Compound & System & Theory & Remark & Result \\
\hline
gaseous CoMe2 & name: dimethylcobalt & G0W0@ωB97X-D3(BJ)//ωB97X-D3(BJ) & not checked against measurements & binding energy of occupied level 7 (counted from the highest, with levels of like energy grouped) 11.8 eV; binding energy of occupied level 8 (counted from the highest, with levels of like energy grouped) 12.6 eV; binding energy of occupied level 9 (counted from the highest, with levels of like energy grouped) 12.6 eV; binding energy of occupied level 10 (counted from the highest, with levels of like energy grouped) 13.2 eV; binding energy of occupied level 11 (counted from the highest, with levels of like energy grouped) 13.3 eV; binding energy of occupied level 12 (counted from the highest, with levels of like energy grouped) 13.4 eV \\
gaseous Si(O)H(OH) & name: hydrido(hydroxo)oxosilicon & G0W0@ωB97X-D3(BJ)//ωB97X-D3(BJ) & not checked against measurements & binding energy of occupied level 7 (counted from the highest, with levels of like energy grouped) 20.2 eV; binding energy of occupied level 8 (counted from the highest, with levels of like energy grouped) 28.7 eV; binding energy of occupied level 9 (counted from the highest, with levels of like energy grouped) 33.0 eV \\
gaseous MoO2I & name: iododioxomolybdenum & G0W0@ωB97X-D3(BJ)//ωB97X-D3(BJ) & not checked against measurements & binding energy of occupied level 7 (counted from the highest, with levels of like energy grouped) 13.3 eV; binding energy of occupied level 8 (counted from the highest, with levels of like energy grouped) 13.7 eV; binding energy of occupied level 9 (counted from the highest, with levels of like energy grouped) 14.1 eV; binding energy of occupied level 10 (counted from the highest, with levels of like energy grouped) 14.6 eV; binding energy of occupied level 11 (counted from the highest, with levels of like energy grouped) 14.9 eV; binding energy of occupied level 12 (counted from the highest, with levels of like energy grouped) 21.4 eV \\
gaseous WCl5(NHtBu) & name: (tert-butylamido)pentachlorotungsten & G0W0@ωB97X-D3(BJ)//ωB97X-D3(BJ) & not checked against measurements & binding energy of occupied level 7 (counted from the highest, with levels of like energy grouped) 12.2 eV; binding energy of occupied level 8 (counted from the highest, with levels of like energy grouped) 12.7 eV; binding energy of occupied level 9 (counted from the highest, with levels of like energy grouped) 12.9 eV; binding energy of occupied level 10 (counted from the highest, with levels of like energy grouped) 13.5 eV; binding energy of occupied level 11 (counted from the highest, with levels of like energy grouped) 13.8 eV; binding energy of occupied level 12 (counted from the highest, with levels of like energy grouped) 13.9 eV \\
gaseous IrBr(CO)2 & name: bromodicarbonyliridium & G0W0@ωB97X-D3(BJ)//ωB97X-D3(BJ) & not checked against measurements & binding energy of occupied level 7 (counted from the highest, with levels of like energy grouped) 12.9 eV; binding energy of occupied level 8 (counted from the highest, with levels of like energy grouped) 16.3 eV; binding energy of occupied level 9 (counted from the highest, with levels of like energy grouped) 16.8 eV; binding energy of occupied level 10 (counted from the highest, with levels of like energy grouped) 17.5 eV; binding energy of occupied level 11 (counted from the highest, with levels of like energy grouped) 19.7 eV; binding energy of occupied level 12 (counted from the highest, with levels of like energy grouped) 20.3 eV \\
gaseous TaO(NH2)2 & name: diamidooxotantalum & G0W0@ωB97X-D3(BJ)//ωB97X-D3(BJ) & not checked against measurements & binding energy of occupied level 7 (counted from the highest, with levels of like energy grouped) 13.7 eV; binding energy of occupied level 8 (counted from the highest, with levels of like energy grouped) 14.6 eV; binding energy of occupied level 9 (counted from the highest, with levels of like energy grouped) 16.8 eV; binding energy of occupied level 10 (counted from the highest, with levels of like energy grouped) 26.3 eV; binding energy of occupied level 11 (counted from the highest, with levels of like energy grouped) 26.4 eV; binding energy of occupied level 12 (counted from the highest, with levels of like energy grouped) 26.8 eV \\
gaseous NI2 & name: nitrogen diiodide & G0W0@ωB97X-D3(BJ)//ωB97X-D3(BJ) & not checked against measurements & binding energy of occupied level 7 (counted from the highest, with levels of like energy grouped) 12.7 eV; binding energy of occupied level 8 (counted from the highest, with levels of like energy grouped) 13.1 eV; binding energy of occupied level 9 (counted from the highest, with levels of like energy grouped) 13.4 eV; binding energy of occupied level 10 (counted from the highest, with levels of like energy grouped) 13.7 eV; binding energy of occupied level 11 (counted from the highest, with levels of like energy grouped) 14.1 eV; binding energy of occupied level 12 (counted from the highest, with levels of like energy grouped) 19.3 eV \\
gaseous SnH2(iPr) & name: dihydrido(isopropyl)tin & G0W0@ωB97X-D3(BJ)//ωB97X-D3(BJ) & not checked against measurements & binding energy of occupied level 7 (counted from the highest, with levels of like energy grouped) 12.4 eV; binding energy of occupied level 8 (counted from the highest, with levels of like energy grouped) 13.8 eV; binding energy of occupied level 9 (counted from the highest, with levels of like energy grouped) 14.2 eV; binding energy of occupied level 10 (counted from the highest, with levels of like energy grouped) 14.6 eV; binding energy of occupied level 11 (counted from the highest, with levels of like energy grouped) 15.5 eV; binding energy of occupied level 12 (counted from the highest, with levels of like energy grouped) 16.1 eV \\